First-principles data

formula; system; theory; remark; result
FE o-phase ZrO2 (Pca2_1) containing clusters of adjacent substitutional La atoms (12.5% of cations) and compensating O vacancies (3.12% of O sites); no external stress, supercell composition Zr28La4O62; r2SCAN+rVV10; the polar phase is strongly distorted; "Bader charge of La (average) 2.14 e; Bader charge of Zr (average) 2.68 e; Bader charge of O (average) -1.35 e"
La-doped tetragonal (P42/nmc) ZrO2 with La on 12.5% of cation sites and compensating vacancies on 3.12% of O sites; fully relaxed, single Zr28La4O62 SQS; r2SCAN+rVV10; -; "Bader charge of La (average) 2.14 e; Bader charge of Zr (average) 2.69 e; Bader charge of O (average) -1.35 e"
P42/nmc ZrO2 containing 6.25 cation% La, 3.12 cation% Si and compensating vacancies on 1.56% of O sites; fully relaxed, single Zr29La2SiO63 SQS; r2SCAN+rVV10; -; "Bader charge of La (average) 2.16 e; Bader charge of Zr (average) 2.69 e; Bader charge of Si (average) 3.30 e; Bader charge of O (average) -1.36 e"
charge-compensated La/Ge co-doped polar orthorhombic Hf0.5Zr0.5O2 (Pca2_1) with La on 12.5% and Ge on 6.25% of cation sites and vacancies on 3.12% of O sites; fully relaxed, single Hf13Zr13La4Ge2O62 SQS; r2SCAN+rVV10; -; "Bader charge of La (average) 2.16 e; Bader charge of Hf (average) 2.72 e; Bader charge of Zr (average) 2.67 e; Bader charge of Ge (average) 2.48 e; Bader charge of O (average) -1.35 e"
polar orthorhombic (Pca21) ZrO2 with La on 6.25% of the cation sites and compensating vacancies on 1.56% of the O sites; film orientation (001), -3% biaxial strain, Zr30La2O63 simulation cell, one quasi-random structure; r2SCAN+rVV10; -; "Bader charge of La (average) 2.13 e; Bader charge of Zr (average) 2.68 e; Bader charge of O (average) -1.34 e"
La-substituted m-phase HfO2 (P21/c) with a La cation fraction of 18.8% and a compensating O-vacancy fraction of 4.69%; fully relaxed, single Hf26La6O61 SQS; r2SCAN+rVV10; -; "Bader charge of La (average) 2.14 e; Bader charge of Hf (average) 2.70 e; Bader charge of O (average) -1.36 e"
Hf0.5Zr0.5O2 in the antipolar Pbca structure, dual-substituted on the cation sublattice with 12.5% La and 12.5% Nb; fully relaxed, single Hf12Zr12La4Nb4O64 SQS; r2SCAN+rVV10; -; "Bader charge of La (average) 2.14 e; Bader charge of Hf (average) 2.73 e; Bader charge of Zr (average) 2.69 e; Bader charge of Nb (average) 2.86 e; Bader charge of O (average) -1.33 e"